Crystal, System, Method, Remark, Result
bare InN(0001)-2×2 surface with In adatoms, "reaction NH2N(CH3)2(g) → NH2* + N(CH3)2* (dissociative adsorption; NH2 goes to the In rest atom and N(CH3)2 to the In adatom) at an adatom and the nearest rest atom (bare In and bare In), A = 1.30 nm² per surface cell", HSE06-D3(BJ)//r2SCAN+rVV10, r2SCAN+rVV10 missed its lab check on barriers; its electronic state is in doubt, TS energy vs. separated reactants -0.50 eV; reverse activation energy 2.26 eV
α-cristobalite SiO2(101) with 4.9 single silanols per nm², "reaction O-W(NtBu)2(NMe2)* + NH3 → O-W(NtBu)(NH2)(NHtBu)(NMe2)* (addition across a double bond; following O-H* + W(NtBu)2(NMe2)2 → O-W(NtBu)2(NMe2)* + HNMe2; the grafted W is bonded to one O of the surface), 1.63 nm² cell", rev-vdW-DF2//r2SCAN+rVV10, not checked against measurements, energy of the transition state with respect to the infinitely separated reactants 0.90 eV; reverse activation energy 0.65 eV
amorphous-phase GeS₂, "reaction Ge-S + H2 → Ge-H + H-S of one molecule with one Ge-S bond, a single 2.14 Å bond, picked for its low product energy, between the attacked Ge (bound to 3 S) and the leaving S (bound to 2 Ge, bond angle 104°)", r2SCAN+rVV10, "barely checked against measurements; a learned potential made the glass; probably about 0.2 eV too low, to judge by coupled cluster on molecules; the attacked bond doesn't fully break", transition-state energy relative to the gas-phase molecule and pristine glass 1.14 eV; barrier height from the molecule's lowest-energy configuration adjacent to the bond 1.23 eV
amorphous TiSi2O6, "reaction Ti-O + NH3 → Ti-NH2 + H-O of one molecule with one Ti-O bond, at one 1.82 Å bond picked for a low transition state, with the attacked Ti bonded to 4 O, and the leaving O to 2 Ti at an angle of 131° to the bond", rev-vdW-DF2 on r2SCAN+rVV10 geometries, "barely checked against measurements; a learned potential made the glass; other bonds change too; probably about 0.2 eV too low, to judge by coupled cluster on molecules; the search is unsure in glasses with a metal; a higher saddle may lie on the way", transition-state energy relative to the gas-phase molecule and pristine glass 0.10 eV; barrier height from the molecule's lowest-energy configuration adjacent to the bond 0.96 eV
amorphous InGaZnO4, "reaction Zn-O + CH3OH → Zn-OCH3 + H-O of one molecule with one Zn-O bond, at one 1.99 Å bond picked as typical, with the attacked Zn bonded to 5 O, and the leaving O to 3 Zn and 1 Ga at angles of 101°, 105° and 132° to the bond", rev-vdW-DF2 on r2SCAN+rVV10 geometries, "barely checked against measurements; a learned potential made the glass; other bonds change too; probably about 0.2 eV too low, to judge by coupled cluster on molecules; the search is unsure in glasses with a metal; a higher saddle may lie on the way", transition-state energy relative to the gas-phase molecule and pristine glass 3.90 eV; barrier height from the molecule's lowest-energy configuration adjacent to the bond 0.32 eV
amorphous-phase ZnSnO₃, "reaction Zn-O + NH3 → Zn-NH2 + H-O of one molecule with one Zn-O bond, at one 1.96 Å bond picked for a low product, with the attacked Zn bonded to 4 O, and the leaving O to 3 Zn and 1 Sn at angles of 98°, 109° and 148° to the bond", rev-vdW-DF2 on r2SCAN+rVV10 geometries, "barely checked against measurements; a learned potential made the glass; other bonds change too; probably about 0.2 eV too low, to judge by coupled cluster on molecules; the search is unsure in glasses with a metal; the attacked bond doesn't fully break; includes a lasting rearrangement of the glass", transition-state energy relative to the gas-phase molecule and pristine glass 1.94 eV
amorphous-phase GeSe, "reaction Ge-Se + HF → Ge-F + H-Se of one molecule with one Ge-Se bond, mean of representative bonds, n = 3", r2SCAN+rVV10, "barely checked against measurements; a learned potential made the glass; probably about 0.2 eV too low, to judge by coupled cluster on molecules; many such bonds gave no path; at some sites the attacked bond doesn't fully break", transition-state energy relative to the gas-phase molecule and pristine glass 1.07 eV; barrier height from the molecule's lowest-energy configuration adjacent to the bond 1.19 eV
"silicon (amorphous, hydrogenated, 10 at.% H, cell formula H₁₂Si₁₀₈)", "reaction Si-Si + HBr → Si-Br + H-Si of one molecule with one Si-Si bond, search over bonds of this kind, lowest result", PBE0-D3(BJ) on r2SCAN+rVV10 geometries, "barely checked against measurements; a learned potential made the glass; some cells of the glass have a lower form; probably about 0.2 eV too low, to judge by coupled cluster on molecules; the molecule may have easier ways to react; the attacked bond doesn't fully break", transition-state energy relative to the gas-phase molecule and pristine glass -0.13 eV
amorphous Si-O-C network in which 9% of the atoms are C and none are H (model stoichiometry Si₄₂C₁₀O₆₄), "reaction Si-C + HBr → Si-Br + H-C of one molecule with one Si-C bond, r(Si–C) = 1.88 Å, one bond selected for low ETS, attacked Si CN = 2 (O) + 2 (C), leaving C CN = 4 (Si), θ(Si–C–Si) = 87°/109°/139° to this bond", PBE0-D3(BJ) on r2SCAN+rVV10 geometries, "barely checked against measurements; the glass is a bond-switching model; probably about 0.2 eV too low, to judge by coupled cluster on molecules", transition-state energy relative to the gas-phase molecule and pristine glass 1.39 eV; barrier height from the molecule's lowest-energy configuration adjacent to the bond 1.87 eV
amorphous-phase As₂Se₃, "reaction As-As + H2 → As-H + H-As of one molecule with one As-As bond, at one 2.51 Å bond picked for a low transition state and as typical, with the attacked As bonded to 1 Se and 2 As, and the leaving As to 2 Se and 1 As at angles of 89° and 107° to the bond", PBE0-D3(BJ) on r2SCAN+rVV10 geometries, "barely checked against measurements; a learned potential made the glass; other bonds change too; probably about 0.2 eV too low, to judge by coupled cluster on molecules", transition-state energy relative to the gas-phase molecule and pristine glass 1.99 eV; barrier height from the molecule's lowest-energy configuration adjacent to the bond 1.98 eV
hydrogenated amorphous SiC with 42 atomic percent hydrogen (simulated as Si₄₀C₄₄H₆₀), "reaction Si-CH3 + HBr → Si-Br + CH4 of one molecule with one Si-CH3 bond, mean of representative bonds, n = 3", r2SCAN on r2SCAN+rVV10 geometries, "barely checked against measurements; the glass is a bond-switching model; probably about 0.2 eV too low, to judge by coupled cluster on molecules", transition-state energy relative to the gas-phase molecule and pristine glass 1.89 eV; barrier height from the molecule's lowest-energy configuration adjacent to the bond 1.44 eV
amorphous-phase SnO₂, "reaction Sn-O + H2 → Sn-H + H-O of one molecule with one Sn-O bond, breaking one 2.05 Å bond, chosen for its low saddle-point energy, between an attacked Sn with 5 O ligands and a leaving O linking 3 Sn at 102° and 131° to the bond", r2SCAN on r2SCAN+rVV10 geometries, "barely checked against measurements; a learned potential made the glass; other bonds change too; probably about 0.2 eV too low, to judge by coupled cluster on molecules; the search is unsure in glasses with a metal; reducing the cations instead may be far more favourable; the H passes by way of another atom; the attacked bond doesn't fully break", transition-state energy relative to the gas-phase molecule and pristine glass 0.60 eV; barrier height from the molecule's lowest-energy configuration adjacent to the bond 0.14 eV